Calculated properties

Formula, System, Method, Remark, Result
amorphous In3GaZn2O8 capped with amorphous HfO2, O atom (bonded to 2 Hf at 2.03 to 2.04 Å and 1 Zn at 2.07 Å; 2.4 Å from the defect's centre; 1.5 Å into the amorphous HfO2 from the interface) at an O vacancy with added NH (charge 0; 0.1 Å into the amorphous In3GaZn2O8 from the interface) in a stack, PBEsol ΔSCF on HSE06 geometries, atoms' shifts narrowly missed their lab check; one small model of the interface; a lower structure may be missing, "O 1s binding energy shift relative to the average inside the defect-free amorphous HfO2 -0.76 eV; initial-state part of ΔE_B(O 1s) w.r.t. the mean E_B of interior sites in amorphous HfO2 with the defect absent -0.63 eV; O 1s final-state shift, referenced to the mean peak position in the interior of the pristine amorphous HfO2 -0.13 eV"
(001)-oriented monoclinic HfO2 on amorphous SiO2, "O atom (bonded to 1 H at 0.96 Å, 1 Si at 1.69 Å and 1 Hf at 2.40 Å; bonded to the added H; 1.0 Å into the amorphous SiO2 from the interface) at an O vacancy with added 2 H (charge +4; 0.5 Å into the amorphous SiO2 from the interface) in a stack", HSE06 ΔSCF, atoms' shifts narrowly missed their lab check; one small model of the interface; atoms move off their sites; the passivant doesn't stay bonded at the defect, defect-induced shift in the O 1s binding energy of the same atom 4.44 eV